{"formula": "bare Cu(111)", "case": "Xe atom (no bond to the surface) of reacted XeF2 (split into Xe (with no bond to the surface) and 2 × F (on Cu)), coverage 1.14 per nm²", "xc": "PBEsol ΔSCF on r²SCAN+rVV10 geometries", "remark": "its lab check passed, but had no case like this; other products may be lower", "binding energy E_b of the xenon 3d5/2 level with respect to the Fermi energy after calibration to one experimental line [eV]": 669.91}